DFT results

Formula & Space group & System & Theory & Remark & Result \\
\hline
the reaction SiHF2* → SiF2* + H* on Ni/Si-terminated NiSi(010) (axes b < a < c) & - & - & r2SCAN+rVV10//rev-vdW-DF2 & the same calculation in rev-vdW-DF2 missed its lab check & transition-state energy relative to the adsorbed reactant 0.26 eV \\
the gas-phase dissociation HNO3⁺ (in loosely held pieces) → HONO + O⁺ & - & parent molecule: nitric acid & ωB97M-V//ωB97X-D3(BJ) & not checked against measurements; unsure, as CCSD(T) disagrees & ΔE of dissociation at 0 K 5.70 eV \\
otherwise clean GaAs(001)-c(4×4)α & - & reaction H* + H* → H2(g) (recombinative desorption) at the two atoms of one dimer (Ga-H and As-H), at the center dimer of a dimer block, 1.28 nm² supercell & HSE06-D3(BJ)//r2SCAN+rVV10 & r2SCAN+rVV10 missed its lab check on barriers; the surface rearranged as it relaxed & ΔE‡ 1.38 eV; reverse barrier from the adsorbed products 1.35 eV \\
dissociative (e,2e) reaction of gas-phase NbI5 leading to neutral NbI4 and the I⁺ ion & - & - & PBE0-D3(BJ)//ωB97X-D3(BJ) & not checked against measurements; includes a large, rough spin-orbit shift & thermochemical onset at 0 K 11.79 eV \\
non-crystalline HfO2 with 6.7 surface OH groups per square nanometer & - & reaction O-H* + SnCl4 → O-SnCl3* + HCl, in-plane cell area 1.19 nm² & HSE06-D3(BJ)//r2SCAN+rVV10 & not checked against measurements; one patch of a glass that a learned potential made & ΔE_r for forming the adsorbed products from the non-interacting reactants -0.74 eV; energy of the separated products relative to the separated reactants -0.63 eV; energy of desorption of the volatile product 0.11 eV \\
bare W(110) & - & reaction [C2H3O2]* + HfCp(OMe)3 → OMe* + [C2H3O2]Hf(C5H5)(OMe)2* (HfCp(OMe)3 = (cyclopentadienyl)trimethoxohafnium) at a full inhibitor layer of acetic acid (bound by AcOH → C2H3O2* + ½ H2; 7.4 per nm²), less one molecule per cell,, 1.48 nm² cell, gas at 10 Pa & transition-state theory on rev-vdW-DF2//r2SCAN+rVV10 & not checked against measurements; from a constrained structure, not a true saddle; with estimated vibrations & log10 of the forward rate constant from the adsorbed state (s⁻¹) at 250 °C -39.1 \\
elementary step cyclo[CH(CH3)CH2CH2CH2CH2]* → cyclo[C(CH3)CH2CH2CH2CH2]* + H* on the Ru(0001) surface & - & - & RPBE//rev-vdW-DF2 & not checked against measurements & ΔE_r (each adsorbed species calculated separately) 0.65 eV \\
the reaction Al(CH3CH(CH2)CH3)2(acac)* → Al(CH3CH(CH2)CH3)(acac)* + CH3CH(CH2)CH3* on Al/Sc-terminated Al3Sc(111) & - & acac: acetylacetonate & harmonic transition-state theory on RPBE//rev-vdW-DF2 & - & log10 of the site-normalized backward rate constant in s⁻¹ at unit coverages, 300 °C -0.6; log10 of the probability of reaction per surface impingement from the gas at 300 °C -26.5 \\
five-coordinate site of α-AlF3(01-12) & - & reaction Al(NMe2)* + F* + HNMe2(g) → Al(NMe2)2* + HF(g) at a top Al atom (originally bonded to 5 F), 1.92 nm² slab cell & ωB97M-V//r2SCAN+rVV10 & not checked against measurements; a state may be metastable & ΔE_uptake of the ligand 1.68 eV \\
bond scission in a free LaH2(OH) molecule to form LaH2 and OH & - & - & r2SCAN-D4//ωB97X-D3(BJ) & not checked against measurements & bond dissociation energy (BDE) at 0 K 5.26 eV \\
Pca2_1 HfO2 (001) slab in vacuum (6 cation layers) & - & polar c axis, 1×2 cell, 2 OH⁻ on the P+ face, 2 H⁺ on the P− face and 1 Ce_Hf per 52 Å², Ce in the P− surface cation layer & LDA on r2SCAN+rVV10 geometries & not checked against measurements; sensitive to the arrangement of H & E_vac offset change vs. undoped film (P+ face minus P− face) -0.53 eV \\
lanthanum oxide & P-3m1 & A-type structure, in shear on (11-20) along [0001], other stresses relaxed & r²SCAN & the indices depend on the axes' setting, which may be turned 180° about c from the usual one & strain normal to the shear plane at 1.4% shear strain 0.0 %; strain normal to the shear plane at 3.5% shear strain 0.1 %; strain normal to the shear plane at 7% shear strain 0.3 %; strain normal to the shear plane at 10.5% shear strain 0.9 %; strain normal to the shear plane at 14% shear strain 1.6 %; strain normal to the shear plane at 17.5% shear strain 2.3 % \\
tetragonal P42/nmc HfO2 with Mg substituting 9.38% of the cation sites and charge-compensating vacancies on 4.69% of the O sites & - & no applied stress, one SQS realization with cell contents Hf29Mg3O61 & r2SCAN+rVV10 & not checked against measurements; the tetragonal cell is distorted, and is tetragonal only on average; nearer to cubic than to tetragonal & direction-averaged optical permittivity 4.57 \\
dissociative (e,2e) reaction of gas-phase NiCl2 leading to neutral NiCl and the Cl⁺ ion & - & - & r2SCAN-D4//ωB97X-D3(BJ) & not checked against measurements & thermochemical onset at 0 K 17.31 eV \\
(101) surface of α-cristobalite SiO2 with a single-silanol density of 4.9 nm⁻² & - & Mo atom (in C8H18MoN2; bonded to 2 N, and to O of the surface) of the adsorbed product of the step O-Mo(NtBu)2(NMe2)* + H → O-Mo(NtBu)2* + HNMe2 (earlier: Mo(NtBu)2(NMe2)2 binds at O-H and loses NMe2 as HNMe2), surface coverage 0.61 nm⁻² & HSE06 ΔSCF on r2SCAN+rVV10 geometries & not checked against measurements; the product may have lower forms; about the mean of a spin-split line; less sure for a transition metal in a compound & core-level Mo 3d5/2 binding-energy shift (relative to Mo bonded to 4 N in gaseous Mo(NtBu)2(NMe2)2) 0.42 eV \\
excess Be atom in non-crystalline Al2O3 & - & +2 charge state, average over supercells & r2SCAN+rVV10 on r2SCAN geometries & not checked against measurements; a learned potential made the glass & migration barrier over 10 Å from the lowest-energy site 2.55 eV \\
[RuF5(OH)]2- in aqueous media & - & triplet state, octahedral geometry & B3LYP-D4/C-PCM with no outer waters & - & O-H bond distance (most positive H) 0.972 angstrom; zero-point energy correction 59.8 kJ/mol; Ru coordination number 6 \\
Si–N bond cleavage in the silicon nitride cluster model Si(NHSiH3)3-NH2 by HF with acetic acid in aqueous solution & - & associative reaction path, 1 M etchant as a preformed complex, 3 added explicit waters & LC-ωPBE-D3(BJ)/SMD//B3LYP-D4 & this method missed its lab check & Gibbs energy change ΔG for forming the prereaction complex from the separated reactants at 25 °C -18.3 kJ/mol; first transition-state free energy referenced to the reactants at infinite separation (silicon–fluorine bond formation, 25 °C) 8.5 kJ/mol; free energy ΔG of the reaction intermediate referenced to infinitely separated reactants (adduct, 25 °C) -45.4 kJ/mol; relative free energy of TS2 at 25 °C (Si-N cleavage, separated reactants taken as zero) -16.4 kJ/mol; Gibbs free energy of the product complex relative to the separated reactants at 25 °C -67.2 kJ/mol \\
SiI2CH3(a) → CH3(a) + SiI2(a) at the Si-terminated TaSi2(10-12) surface & - & - & RPBE//rev-vdW-DF2 & not checked against measurements & ΔE_r (each adsorbed species calculated separately) 0.19 eV \\
low-density a-InGaZnO4 (ρ = 5.24 g/cm³) & - & O vacancy (charge +1; the missing O was bonded to 2 In and 1 Zn; nearest metals Zn at 1.9 Å, In at 2.3 Å, In at 2.5 Å, Ga at 3.1 Å and Ga at 3.8 Å) & HSE & not checked against measurements; a learned potential made the glass & energy of charge state q minus the mean energy of states q−1 and q+1 (q is never stable when positive) 0.86 eV \\
ditantalum nitride & P-3m1 & randomly distributed Al_Ta substitutional defects, 3.0 defects per 100 lattice sites, i.e. 5% of the Ta sublattice, static lattice, directionally averaged & r2SCAN + Kubo-Greenwood on PBEsol geometries & not checked against measurements & residual electrical resistivity 26.5 uOhm cm; ratio of residual resistivity ρ_0 to defect content 8.7 μΩ cm per % of sites \\
Si dangling bond with two Si and one O back bonds near the Si(001)/Al2O3 interface & - & 0.6 Å into the Si from interface 1, the upper (001) face of Si against Al2O3, total charge 0, reaction: Si• + NH3 → Si-NH2 + H & RPBE & one path at one site in one model; the bonds that change differ from those named; the released atom ends up bonded, not free; not checked against measurements & energy at the top of the minimum-energy path relative to the unreacted neutral dangling bond and isolated NH3 1.19 eV; formation energy of the final state from the neutral dangling bond and gas-phase NH3 1.08 eV \\
single Fe atom on free-standing ML 1H-WSe2 with a pair of nearest-neighbour vacant Se columns & - & adsorption site, 77-atom periodic sheet & HSE06+rVV10 on r2SCAN+rVV10 geometries & - & highest occupied level relative to vacuum on the atom side -5.25 eV; absolute LUMO level on the vacuum scale, atom side -4.35 eV \\
amorphous Si3N4 surface with 4.3 NH2 nm⁻² and 4.3 NH nm⁻² & - & reaction N-H* + HfCl4 → N-HfCl3* + HCl at a full inhibitor layer of 2,2,6,6-tetramethyl-3,5-heptanedione (enol) (bound by Hthd + NH2* → C11H19O2* + NH3; 1.7 per nm²), in-plane cell area 1.16 nm² & r2SCAN+rVV10 & one patch of a glass that a learned potential made; the slab has a lower form & reacting Hf···N separation at the transition state 2.06 angstrom; reacting N···H separation at the transition state 1.94 angstrom; reacting Hf···Cl separation at the transition state 3.41 angstrom; reacting H···Cl separation at the transition state 1.32 angstrom \\